Calculated properties

r2SCAN+rVV10//PBE0-D3(BJ) run on gas-phase reaction SiH2(CH3)2 → SiH(CH3)2 + H (remark: not checked against measurements) finished: molar reaction enthalpy at 298 K = 372.6 kJ mol⁻¹
ωB97M-V//ωB97X-D3(BJ) run on the gas-phase reaction Si(OCH3)3(CH2CH2CH3) + SiF(OSiH3)3 → SiF(OCH3)2(CH2CH2CH3) + Si(OCH3)(OSiH3)3, second reactant: a molecular model of a fluoride; surface modeled: silica (remark: not checked against measurements) finished: ΔH of reaction at 298 K = -9.3 kJ mol⁻¹, Gibbs free energy of reaction at 100 °C and 1 bar = -16.8 kJ mol⁻¹, Gibbs free energy of reaction at 200 °C and 1 bar = -18.2 kJ mol⁻¹, Gibbs free energy of reaction at 300 °C and 1 bar = -19.5 kJ mol⁻¹, Gibbs free energy of reaction at 400 °C and 1 bar = -20.7 kJ mol⁻¹
PBE0-D3(BJ)//ωB97X-D3(BJ) run on Al(CH3)2Cl + (CH3)2NNH2 → Al(CH3N(CH3)NH)(CH3)2 + HCl (protonolysis, gas phase) finished: ΔH of reaction at 298 K = 69.7 kJ mol⁻¹
r2SCAN-D4//ωB97X-D3(BJ) run on insertion reaction CoCl2 + SiH2 → Co(SiH2Cl)Cl in the gas phase (remark: the same calculation in ωB97M-V missed its lab check on transition metals' reaction enthalpies; the bond is only partly broken in the product) finished: ΔH of reaction at 298 K = -203.9 kJ mol⁻¹
PW6B95-D3(BJ)//ωB97X-D3(BJ) run on gas-phase oxidative addition Rh(EtCp) + HCl → RhH(EtCp)Cl (remark: the same calculation in ωB97M-V missed its lab check on transition metals' reaction enthalpies) finished: ΔH of reaction at 298 K = -194.8 kJ mol⁻¹
CCSD(T)//PBE0-D3(BJ) run on gas-phase reaction ZrCl3(NEtMe) → ZrCl3(NHMe) + C2H4 (remark: not checked against measurements) finished: enthalpy change of the reaction at 298 K = 88.6 kJ mol⁻¹
r2SCAN+rVV10//PBE0-D3(BJ) run on gas-phase reaction Nb((CH3)3CN)(N(CH3)2)3 → Nb(CH3C(CH3)N)(N(CH3)2)3 + CH3 (remark: not checked against measurements) finished: molar reaction enthalpy at 298 K = 248.7 kJ mol⁻¹
PW6B95-D3(BJ)//ωB97X-D3(BJ) run on gas-phase oxidative-addition pathway from RhCl(PF3) + SiH2Cl2 to Rh(SiH2Cl)Cl2(PF3) (remark: the same calculation in ωB97M-V missed its lab check on transition metals' reaction enthalpies) finished: ΔH of reaction at 298 K = -101.0 kJ mol⁻¹
ωB97M-V//ωB97X-D3(BJ) run on the gas-phase ligand exchange WOF4 + BH3 → WH(O)F3 + BH2F (remark: not checked against measurements) finished: ΔH of reaction at 298 K = -18.7 kJ mol⁻¹, Gibbs free energy of reaction at 100 °C and 1 bar = -29.8 kJ mol⁻¹, Gibbs free energy of reaction at 200 °C and 1 bar = -32.6 kJ mol⁻¹, Gibbs free energy of reaction at 300 °C and 1 bar = -35.4 kJ mol⁻¹, Gibbs free energy of reaction at 400 °C and 1 bar = -38.1 kJ mol⁻¹
r2SCAN-D4//PBE0-D3(BJ) run on the gas-phase reaction Al(C2H5)2(EtCp) → AlH(C2H5)(EtCp) + C2H4 (remark: the same calculation in ωB97M-V missed its lab check) finished: molar reaction enthalpy at 298 K = 120.1 kJ mol⁻¹
PBE0-D3(BJ)//ωB97X-D3(BJ) run on abstraction SiH2Cl2(g) + OH(g) → SiHCl2(g) + H2O(g) finished: ΔH of reaction at 298 K = -114.5 kJ mol⁻¹
optB88-vdW//PBE0-D3(BJ) run on gas-phase reaction Ir(hfac)(CO)2 → Ir(hfac)(CO) + CO, hfac: hexafluoroacetylacetonate (remark: not checked against measurements) finished: molar reaction enthalpy at 298 K = 289.1 kJ mol⁻¹
CCSD(T)//PBE0-D3(BJ) run on the gas-phase reaction ZnH(NiPr2) → ZnH(NHiPr) + propene (remark: not checked against measurements) finished: enthalpy change of the reaction at 298 K = 79.3 kJ mol⁻¹
ωB97M-V//ωB97X-D3(BJ) run on metathesis reaction ZrCl4(g) + SiH3N(CH3)2(g) → Zr(N(CH3)2)Cl3(g) + SiH3Cl(g) (remark: not checked against measurements) finished: ΔH of reaction at 298 K = 17.2 kJ mol⁻¹, Gibbs free energy of reaction at 100 °C and 1 bar = 16.0 kJ mol⁻¹, Gibbs free energy of reaction at 200 °C and 1 bar = 16.1 kJ mol⁻¹, Gibbs free energy of reaction at 300 °C and 1 bar = 16.2 kJ mol⁻¹, Gibbs free energy of reaction at 400 °C and 1 bar = 16.4 kJ mol⁻¹
ωB97M(2)//PBE0-D3(BJ) run on gas-phase reaction AlH2I → AlI + H2 (remark: not checked against measurements) finished: molar reaction enthalpy at 298 K = 62.8 kJ mol⁻¹
PBE0-D3(BJ)//ωB97X-D3(BJ) run on gas-phase reaction Al(CH3)3 + SiH(OSiH3)3 → Al(Si(OSiH3)3)(CH3)2 + CH4, second reactant: a molecular model of a hydride; surface modeled: silica (remark: not checked against measurements; the new group bends back onto the metal, which a surface may not allow) finished: ΔH of reaction at 298 K = -3.9 kJ mol⁻¹